| crystal | case | functional | remark | segregation energy from a substitutional site in bulk Mo (negative if bound) [eV] |
|---|---|---|---|---|
| zinc at the Σ5 (310)[001] symmetric tilt grain boundary in bcc molybdenum | solute swapped for a Mo atom 1.2 Å from the plane of the boundary, one per 0.78 nm² of boundary area | r2SCAN | this method missed its lab check | -0.36 |